Calculated properties

When a Cd<sub>2</sub>Zn<sub>2</sub>Se<sub>3</sub>Te(11-20) slab in R3m, #160 (4.2-Å-thick slab) is calculated with GGA-PBEsol, the ionization energy is 5.65 eV.
We ran GGA-PBEsol on an antifluorite Mg<sub>2</sub>C(111) slab (18.8-Å-thick slab) and found that its ionization energy is 3.03 eV.
When a thin film exposing the (100) face of SrTeO<sub>4</sub> (film thickness ~8 Å) is calculated with HSE, the ionization energy is 7.68 eV.
We ran HSE on a BaCaS<sub>2</sub>(11-20) slab in P6<sub>3</sub>/mmc, #194 (8.3-Å-thick slab) and found that its ionization energy is 4.56 eV.